Calculated properties

Compound  Space group  Theory  Result  measured
orthorhombic-I zirconium dioxide  -  r²SCAN  energy of formation -3.7 eV/atom  ZrO2 (phase not stated): formation enthalpy -1098.2 kJ/mol, or -3.794 eV/atom
Bi2Sb2C3H6Te5Cl2  P-1  HSE06  computed band gap 0.8 eV  -
NaMo2O4  P-1  HSE06  computed least direct gap 0.92 eV; density 5.42 g/cm³; energy above competing phases -47 meV/atom  -
Co4GaAl3  Im-3m  r²SCAN  shear modulus 127 GPa; Young's modulus 308 GPa  -